First-principles data

When an isolated slab with 6 metal-atom layers built from bulk P42/nmc HfO2 in the (101) orientation (indexed on a 3.6 × 3.6 × 5.2 Å cell, bare, doped with 2 Sc for Hf and 1 O vacancy per 45 Å² cell, dopants in the outermost cation layer) is calculated with PBEsol on r2SCAN+rVV10 geometries (remark: not checked against measurements; includes the doped film's leaving its phase), the solution energy (taking up bixbyite Sc2O3 and giving off monoclinic HfO2) is -0.549 eV per Sc and the doping-induced change in the vacuum level difference (dopant-side surface minus opposite surface) is 1.76 eV.